1. S substituting for Sc at the coincidence interface of Al3Sc(111) with N-terminated wurtzite AlN(000-1), one solute atom per 1.16 nm², matched at 4:13 surface cells, rotated by 13.9°, AlN strained by 3.2% and 3.2%: RPBE (remark: the same calculation in r2SCAN missed its lab check; an idealized interface, with no sites tried inside the AlN; the conductor would break within itself first; the fracture surfaces are metastable; includes a transfer of charge that parted faces wouldn't have) Rice-Wang change in cleavage work per impurity atom (negative when embrittling), impurity left on the AlN side of the cleaved interface 0.12 eV
2. Bi at the Σ11 (332)[1-10] symmetric tilt grain boundary of fcc Cu, area per solute atom of 1.20 nm²: RPBE (remark: only its sign in r2SCAN was checked against measurements) change in ideal work of separation per segregant atom, Rice-Wang thermodynamic model, segregant at its most favourable site on either fracture surface (negative if embrittling) -1.60 eV
3. interstitial F at the Si-terminated NiSi2(111)/N-terminated TiN(111) coincidence interface, one solute per 0.88 nm² of interface, lattice-matched at 7:12 surface cells with a 10.9° twist, mismatch strain of -2.8% and -2.8% taken up by TiN: RPBE (remark: the same calculation in r2SCAN missed its lab check; an idealized interface, with no sites tried inside the TiN; the fracture surfaces are metastable; the conductor would break within itself first) Rice-Wang change in cleavage work per impurity atom (negative when embrittling), impurity left on the TiN side of the cleaved interface -1.48 eV
4. Ag at the symmetric [1-210] tilt grain boundary with (20-21) boundary plane in hcp Ru, area per solute atom of 0.72 nm²: DFT-PBEsol (remark: only its sign in r2SCAN was checked against measurements) free-surface minus interface segregation energy per solute atom (Rice-Wang, negative = embrittling), with the solute at its as-cleaved surface site -1.05 eV
5. In-doped Ir Σ5 (310)[001] symmetric tilt grain boundary (fcc), area per solute atom of 0.94 nm²: DFT-PBEsol (remark: only its sign in r2SCAN was checked against measurements) free-surface minus interface segregation energy per solute atom (Rice-Wang, negative = embrittling), with the solute at its as-cleaved surface site -0.97 eV
6. Ni-for-W substitution at the (114)[1-10] symmetric tilt grain boundary in WSi2 with the C11b structure, area per solute atom of 0.82 nm²: DFT-PBEsol (remark: not checked against measurements) change in ideal work of separation per segregant atom, Rice-Wang thermodynamic model, segregant at its most favourable site on either fracture surface (negative if embrittling) -0.72 eV
7. Ta-site Si at the (10-11) twin boundary in TaN (WC structure type), area per solute atom of 0.90 nm²: DFT-r2SCAN (remark: not checked against measurements) free-surface minus interface segregation energy per solute atom (Rice-Wang, negative = embrittling), with the solute at its as-cleaved surface site -2.51 eV, ΔW_sep (solute at its as-cleaved surface site) -0.45 J/m^2, solute segregation energy to the free surface of TaN, substitutional bulk reference, no migration to another surface site after cleavage (negative favours segregation) -3.85 eV
8. Ta replacing Ti at the coherent interface between C54-TiSi2(001) and O-terminated α-quartz SiO2(0001), solute coverage of one atom per 0.59 nm², surface unit cells matched 1:1, relative rotation 0.1°, -2.9% and -3.4% strain on SiO2, a < b < c setting: RPBE (remark: the same calculation in r2SCAN missed its lab check; an idealized interface, with no sites tried inside the SiO2; the conductor would break within itself first; the fracture surfaces are metastable; the bare oxygen-rich face may have a lower form) Rice-Wang change in cleavage work per impurity atom (negative when embrittling), impurity left on the TiSi2 side of the cleaved interface -0.04 eV